Computed values

MgCu2F8 (#14) was studied in r²SCAN, where its C11 equals 89.7 GPa, its C12 equals 19.4 GPa, its C13 equals 37.9 GPa, its C22 equals 48.7 GPa, its C23 equals 23.4 GPa and its C33 equals 107 GPa. Within r²SCAN, ScCu2O4 (#15) is found to have a C11 of 279 GPa, a C12 of 121 GPa, a C13 of 148 GPa, a C22 of 371 GPa, a C23 of 118 GPa and a C33 of 265 GPa. Ba2Bi2O2Te3 (C2/m) was studied in r2SCAN+rVV10, where its C46 equals 3.8 GPa. Within r2SCAN+rVV10, Bi3Sc4Te (#65) is found to have a C11 of 116 GPa, a C12 of 22.2 GPa, a C13 of 61.8 GPa, a C22 of 156 GPa, a C23 of 22.5 GPa and a C33 of 116 GPa. Al2Cu3Ba (#63) was studied in r²SCAN, where its C44 equals 53.6 GPa, its C55 equals 30.4 GPa and its C66 equals 28.7 GPa. Sn2Zn2SbAs3 (#5) was studied in r2SCAN+rVV10, where its C11 equals 105 GPa, its C12 equals 45.7 GPa, its C13 equals 32.2 GPa, its C22 equals 88.9 GPa, its C23 equals 46.4 GPa and its C33 equals 102 GPa. La6Mg2CO (Fm-3m) was studied in r²SCAN, where its C11 equals 96.8 GPa, its C12 equals 32.7 GPa and its C44 equals 31.6 GPa. Within r²SCAN, ScRe2O6 (P21/c) is found to have a C46 of -58.8 GPa. Zr3BN (#63) was studied in r²SCAN, where its C44 equals 75.2 GPa, its C55 equals 104 GPa and its C66 equals 97.5 GPa. Within r²SCAN, CuSi2P3 (#44) is found to have a C11 of 193 GPa, a C12 of 39.7 GPa, a C13 of 79.2 GPa, a C22 of 216 GPa, a C23 of 69.1 GPa and a C33 of 165 GPa. Zr3NiIrPdAl3 (P-6) was studied in r²SCAN, where its C11 equals 243 GPa, its C12 equals 92.7 GPa, its C13 equals 133 GPa, its C33 equals 192 GPa and its C44 equals 94.2 GPa. Within r²SCAN, Zn3Pd4Sc2 (#12) is found to have a C46 of 9.7 GPa. Sc4GeAsTe2 (P2/m) was studied in r²SCAN, where its C46 equals 14.7 GPa. Within r²SCAN, CrNb4S8 (P63/mmc) is found to have a C11 of 212 GPa, a C12 of 56.9 GPa, a C13 of 29.6 GPa, a C33 of 127 GPa and a C44 of 57.3 GPa. Within r²SCAN, FeMnSi2 (#4) is found to have a C46 of 0.4 GPa. Within r²SCAN, La2Co2AlC (Immm) is found to have a C44 of 10.7 GPa, a C55 of 24.4 GPa and a C66 of 39.4 GPa. BaCaMgSb2 (Cmc21) was studied in r2SCAN+rVV10, where its C44 equals 18.3 GPa, its C55 equals 26.8 GPa and its C66 equals 38.4 GPa. Within r2SCAN+rVV10, C6H8N2 (#14) is found to have a C44 of 7.8 GPa, a C55 of 5.8 GPa, a C66 of 11.8 GPa, a C15 of -0.1 GPa, a C25 of -0.3 GPa and a C35 of -2.0 GPa. Within r2SCAN+rVV10, Cs3GeS3 (C2/m) is found to have a C46 of -2.5 GPa. ZnGa2S4 (I-42m) was studied in r²SCAN, where its C11 equals 82.0 GPa, its C12 equals 51.4 GPa, its C13 equals 34.6 GPa, its C33 equals 76.9 GPa, its C44 equals 39.6 GPa and its C66 equals 57.6 GPa. ZnIr2Hf3 (#65) was studied in r²SCAN, where its C44 equals 71.1 GPa, its C55 equals 74.6 GPa and its C66 equals 50.1 GPa. Within r²SCAN, ZnAgAsS3 (#9) is found to have a C11 of 95.3 GPa, a C12 of 36.3 GPa, a C13 of 26.6 GPa, a C22 of 92.8 GPa, a C23 of 28.7 GPa and a C33 of 67.5 GPa. Within r²SCAN, PtSr8P2 (#12) is found to have a C44 of 10.6 GPa, a C55 of 16.2 GPa, a C66 of 18.7 GPa, a C15 of -4.2 GPa, a C25 of 2.0 GPa and a C35 of 1.6 GPa. Y3ScSi2 (Immm) was studied in r²SCAN, where its C11 equals 116 GPa, its C12 equals 43.1 GPa, its C13 equals 33.8 GPa, its C22 equals 124 GPa, its C23 equals 41.2 GPa and its C33 equals 181 GPa. SrLa2Sn2 (P4/mbm) was studied in r²SCAN, where its C11 equals 82.8 GPa, its C12 equals 35.5 GPa, its C13 equals 27.2 GPa, its C33 equals 81.7 GPa, its C44 equals 36.6 GPa and its C66 equals 34.9 GPa. Within r²SCAN, Zr4C2O (#12) is found to have a C44 of 111 GPa, a C55 of 91.9 GPa, a C66 of 120 GPa, a C15 of 24.6 GPa, a C25 of -20.5 GPa and a C35 of -34.6 GPa. Within r2SCAN+U, Pd2FeF8 (#12) is found to have a C11 of 137 GPa, a C12 of 34.6 GPa, a C13 of 23.2 GPa, a C22 of 179 GPa, a C23 of 27.3 GPa and a C33 of 82.6 GPa. Within r²SCAN, Pt3PdSb8 (#148) is found to have a C11 of 187 GPa, a C12 of 64.9 GPa, a C13 of 80.7 GPa, a C33 of 174 GPa, a C44 of 72.2 GPa and a C14 of 17.3 GPa. Within r²SCAN, BiRuY4 (#15) is found to have a C11 of 84.8 GPa, a C12 of 23.6 GPa, a C13 of 30.5 GPa, a C22 of 85.2 GPa, a C23 of 32.6 GPa and a C33 of 93.3 GPa. Na2H2P2O7·6H2O (#15) was studied in r2SCAN+rVV10, where its C46 equals 3.4 GPa. Mn2SiSe4 (Pnma) was studied in r²SCAN, where its C11 equals 80.5 GPa, its C12 equals 35.2 GPa, its C13 equals 30.9 GPa, its C22 equals 77.9 GPa, its C23 equals 30.8 GPa and its C33 equals 123 GPa. Within r²SCAN, Sc(O2)(PO4) (P21/c) is found to have a C44 of 18.2 GPa, a C55 of 15.8 GPa, a C66 of 16.0 GPa, a C15 of 2.6 GPa, a C25 of 2.6 GPa and a C35 of 4.8 GPa.